First-principles data

- melt-quenched amorphous Si-Al-O-N (cation ratio Si:Al = 75:25, N/(N+O) = 0.51): r2SCAN+rVV10 (remark: a learned potential made the glass) Cahill-Pohl minimum thermal conductivity at 300 K 1.5 W/(m K), Cahill-Pohl minimum thermal conductivity at high temperature 2.0 W/(m K), longitudinal speed of sound 8.63 km/s, transverse speed of sound 4.94 km/s
- melt-quenched amorphous In–As–S (15 at.% In, 27 at.% As and 58 at.% S): r2SCAN+rVV10 (remark: a learned potential made the glass; its conductivities tend to be high) Cahill-Pohl minimum thermal conductivity at 300 K 0.38 W/(m K), Cahill-Pohl minimum thermal conductivity at high temperature 0.39 W/(m K), longitudinal speed of sound 2.94 km/s, transverse speed of sound 1.55 km/s
- melt-quenched amorphous TaAlGeOx (Ta:Al:Ge = 51:26:23): r2SCAN+rVV10 (remark: a learned potential made the glass) Cahill-Pohl minimum thermal conductivity at 300 K 0.82 W/(m K), Cahill-Pohl minimum thermal conductivity at high temperature 0.89 W/(m K), longitudinal speed of sound 4.27 km/s, transverse speed of sound 2.41 km/s
- melt-quenched amorphous SiAlZrOx (Si:Al:Zr = 58:30:12): r2SCAN+rVV10 (remark: a learned potential made the glass) Cahill-Pohl minimum thermal conductivity at 300 K 1.0 W/(m K), Cahill-Pohl minimum thermal conductivity at high temperature 1.2 W/(m K), longitudinal speed of sound 5.74 km/s, transverse speed of sound 3.33 km/s
- amorphous Si35Ge34Te31: r2SCAN+rVV10 (remark: a learned potential made the glass; its conductivities tend to be high) Cahill-Pohl minimum thermal conductivity at 300 K 0.46 W/(m K), Cahill-Pohl minimum thermal conductivity at high temperature 0.48 W/(m K), longitudinal speed of sound 3.63 km/s, transverse speed of sound 2.11 km/s
- melt-quenched amorphous SbS (atomic ratio Sb:S = 40:60): r2SCAN+rVV10 (remark: a learned potential made the glass; its conductivities tend to be high) Cahill-Pohl minimum thermal conductivity at 300 K 0.30 W/(m K), Cahill-Pohl minimum thermal conductivity at high temperature 0.30 W/(m K), longitudinal speed of sound 2.41 km/s, transverse speed of sound 1.29 km/s
- melt-quenched amorphous TaHfNbOx (Ta:Hf:Nb = 70:22:8): r2SCAN+rVV10 (remark: a learned potential made the glass) Cahill-Pohl minimum thermal conductivity at 300 K 0.76 W/(m K), Cahill-Pohl minimum thermal conductivity at high temperature 0.81 W/(m K), longitudinal speed of sound 4.06 km/s, transverse speed of sound 2.18 km/s
- melt-quenched amorphous HfAlOx (Hf:Al = 70:30): r2SCAN+rVV10 (remark: a learned potential made the glass) Cahill-Pohl minimum thermal conductivity at 300 K 1.0 W/(m K), Cahill-Pohl minimum thermal conductivity at high temperature 1.2 W/(m K), longitudinal speed of sound 5.20 km/s, transverse speed of sound 2.76 km/s
- melt-quenched amorphous YHfAlLaOx (Y:Hf:Al:La = 29:28:25:18): r2SCAN+rVV10 (remark: a learned potential made the glass) Cahill-Pohl minimum thermal conductivity at 300 K 0.90 W/(m K), Cahill-Pohl minimum thermal conductivity at high temperature 1.0 W/(m K), longitudinal speed of sound 5.04 km/s, transverse speed of sound 2.59 km/s
- melt-quenched amorphous ZnGaAlZrOx (Zn:Ga:Al:Zr = 52:24:17:7): r2SCAN+rVV10 (remark: a learned potential made the glass) Cahill-Pohl minimum thermal conductivity at 300 K 1.0 W/(m K), Cahill-Pohl minimum thermal conductivity at high temperature 1.2 W/(m K), longitudinal speed of sound 5.48 km/s, transverse speed of sound 2.76 km/s
- amorphous Ge30As7S35Te28: r2SCAN+rVV10 (remark: a learned potential made the glass; its conductivities tend to be high) Cahill-Pohl minimum thermal conductivity at 300 K 0.29 W/(m K), Cahill-Pohl minimum thermal conductivity at high temperature 0.30 W/(m K), longitudinal speed of sound 2.46 km/s, transverse speed of sound 1.35 km/s
- amorphous Si70Y30 oxide: r2SCAN+rVV10 (remark: a learned potential made the glass) Cahill-Pohl minimum thermal conductivity at 300 K 1.0 W/(m K), Cahill-Pohl minimum thermal conductivity at high temperature 1.1 W/(m K), longitudinal speed of sound 5.54 km/s, transverse speed of sound 3.09 km/s
- melt-quenched amorphous Ge–Te–Se (7 at.% Ge, 38 at.% Te and 55 at.% Se): r2SCAN+rVV10 (remark: a learned potential made the glass; its conductivities tend to be high) Cahill-Pohl minimum thermal conductivity at 300 K 0.23 W/(m K), Cahill-Pohl minimum thermal conductivity at high temperature 0.23 W/(m K), longitudinal speed of sound 2.07 km/s, transverse speed of sound 1.12 km/s
- melt-quenched amorphous HfTaSiOx (Hf:Ta:Si = 53:25:22): r2SCAN+rVV10 (remark: a learned potential made the glass) Cahill-Pohl minimum thermal conductivity at 300 K 0.84 W/(m K), Cahill-Pohl minimum thermal conductivity at high temperature 0.92 W/(m K), longitudinal speed of sound 4.34 km/s, transverse speed of sound 2.41 km/s
- amorphous Hf68Zr23Al9 oxide: r2SCAN+rVV10 (remark: a learned potential made the glass) Cahill-Pohl minimum thermal conductivity at 300 K 0.95 W/(m K), Cahill-Pohl minimum thermal conductivity at high temperature 1.1 W/(m K), longitudinal speed of sound 4.96 km/s, transverse speed of sound 2.64 km/s
- amorphous Si67La33 oxynitride with 39% N: r2SCAN+rVV10 (remark: a learned potential made the glass) Cahill-Pohl minimum thermal conductivity at 300 K 1.0 W/(m K), Cahill-Pohl minimum thermal conductivity at high temperature 1.2 W/(m K), longitudinal speed of sound 5.89 km/s, transverse speed of sound 3.14 km/s
- melt-quenched amorphous InGeMgOx (In:Ge:Mg = 58:23:19): r2SCAN+rVV10 (remark: a learned potential made the glass) Cahill-Pohl minimum thermal conductivity at 300 K 0.92 W/(m K), Cahill-Pohl minimum thermal conductivity at high temperature 1.0 W/(m K), longitudinal speed of sound 5.03 km/s, transverse speed of sound 2.53 km/s
- melt-quenched amorphous SiN (atomic ratio Si:N = 64:36, ρ = 2.281 g/cm³): r2SCAN+rVV10 (remark: a learned potential made the glass) Cahill-Pohl minimum thermal conductivity at 300 K 1.2 W/(m K), Cahill-Pohl minimum thermal conductivity at high temperature 1.5 W/(m K), longitudinal speed of sound 8.06 km/s, transverse speed of sound 4.89 km/s
- melt-quenched amorphous Si-O-N (N/(N+O) = 0.64): r2SCAN+rVV10 (remark: a learned potential made the glass) Cahill-Pohl minimum thermal conductivity at 300 K 1.5 W/(m K), Cahill-Pohl minimum thermal conductivity at high temperature 2.1 W/(m K), longitudinal speed of sound 9.11 km/s, transverse speed of sound 5.22 km/s
- melt-quenched amorphous SnSiInOx (Sn:Si:In = 65:25:10): r2SCAN+rVV10 (remark: a learned potential made the glass) Cahill-Pohl minimum thermal conductivity at 300 K 0.96 W/(m K), Cahill-Pohl minimum thermal conductivity at high temperature 1.1 W/(m K), longitudinal speed of sound 5.16 km/s, transverse speed of sound 2.73 km/s
- melt-quenched amorphous Ga–Te–Se (17 at.% Ga, 28 at.% Te and 55 at.% Se): r2SCAN+rVV10 (remark: a learned potential made the glass; its conductivities tend to be high) Cahill-Pohl minimum thermal conductivity at 300 K 0.27 W/(m K), Cahill-Pohl minimum thermal conductivity at high temperature 0.27 W/(m K), longitudinal speed of sound 2.30 km/s, transverse speed of sound 1.23 km/s
- amorphous Si47Hf32Y21 oxide: r2SCAN+rVV10 (remark: a learned potential made the glass) Cahill-Pohl minimum thermal conductivity at 300 K 0.91 W/(m K), Cahill-Pohl minimum thermal conductivity at high temperature 1.0 W/(m K), longitudinal speed of sound 4.82 km/s, transverse speed of sound 2.62 km/s
- melt-quenched amorphous HfTaAlZrOx (Hf:Ta:Al:Zr = 37:31:25:7): r2SCAN+rVV10 (remark: a learned potential made the glass) Cahill-Pohl minimum thermal conductivity at 300 K 0.91 W/(m K), Cahill-Pohl minimum thermal conductivity at high temperature 1.0 W/(m K), longitudinal speed of sound 4.81 km/s, transverse speed of sound 2.55 km/s
- melt-quenched amorphous Si-Al-Zr-O-N (cation ratio Si:Al:Zr = 81:12:7, N/(N+O) = 0.66): r2SCAN+rVV10 (remark: a learned potential made the glass) Cahill-Pohl minimum thermal conductivity at 300 K 1.4 W/(m K), Cahill-Pohl minimum thermal conductivity at high temperature 2.0 W/(m K), longitudinal speed of sound 8.51 km/s, transverse speed of sound 4.86 km/s
- melt-quenched amorphous HfYOx (Hf:Y = 73:27): r2SCAN+rVV10 (remark: a learned potential made the glass) Cahill-Pohl minimum thermal conductivity at 300 K 0.90 W/(m K), Cahill-Pohl minimum thermal conductivity at high temperature 1.0 W/(m K), longitudinal speed of sound 4.84 km/s, transverse speed of sound 2.52 km/s
- melt-quenched amorphous titanium barium oxide (Ba/(Ti+Ba) = 0.18): r2SCAN+rVV10 (remark: a learned potential made the glass) Cahill-Pohl minimum thermal conductivity at 300 K 1.0 W/(m K), Cahill-Pohl minimum thermal conductivity at high temperature 1.2 W/(m K), longitudinal speed of sound 5.54 km/s, transverse speed of sound 2.99 km/s
- melt-quenched amorphous hafnium titanium silicon oxide (Hf0.77Ti0.13Si0.1O2): r2SCAN+rVV10 (remark: a learned potential made the glass) Cahill-Pohl minimum thermal conductivity at 300 K 0.94 W/(m K), Cahill-Pohl minimum thermal conductivity at high temperature 1.0 W/(m K), longitudinal speed of sound 4.91 km/s, transverse speed of sound 2.55 km/s
- melt-quenched amorphous Ge–Si–Te–S (22 at.% Ge, 24 at.% Si, 6 at.% Te and 48 at.% S): r2SCAN+rVV10 (remark: a learned potential made the glass; its conductivities tend to be high) Cahill-Pohl minimum thermal conductivity at 300 K 0.39 W/(m K), Cahill-Pohl minimum thermal conductivity at high temperature 0.41 W/(m K), longitudinal speed of sound 3.07 km/s, transverse speed of sound 1.75 km/s
- melt-quenched amorphous As–Te–Se (6 at.% As, 7 at.% Te and 87 at.% Se): r2SCAN+rVV10 (remark: a learned potential made the glass; its conductivities tend to be high) Cahill-Pohl minimum thermal conductivity at 300 K 0.23 W/(m K), Cahill-Pohl minimum thermal conductivity at high temperature 0.23 W/(m K), longitudinal speed of sound 1.97 km/s, transverse speed of sound 1.06 km/s
- amorphous Zn62In20Ga13Sn5 oxide: r2SCAN+rVV10 (remark: a learned potential made the glass) Cahill-Pohl minimum thermal conductivity at 300 K 0.94 W/(m K), Cahill-Pohl minimum thermal conductivity at high temperature 1.1 W/(m K), longitudinal speed of sound 5.08 km/s, transverse speed of sound 2.55 km/s
- amorphous Ge19Te72S9: r2SCAN+rVV10 (remark: a learned potential made the glass; its conductivities tend to be high) Cahill-Pohl minimum thermal conductivity at 300 K 0.22 W/(m K), Cahill-Pohl minimum thermal conductivity at high temperature 0.23 W/(m K), longitudinal speed of sound 2.10 km/s, transverse speed of sound 1.11 km/s
- amorphous Si62P30Y8 oxide: r2SCAN+rVV10 (remark: a learned potential made the glass) Cahill-Pohl minimum thermal conductivity at 300 K 0.96 W/(m K), Cahill-Pohl minimum thermal conductivity at high temperature 1.1 W/(m K), longitudinal speed of sound 5.17 km/s, transverse speed of sound 3.09 km/s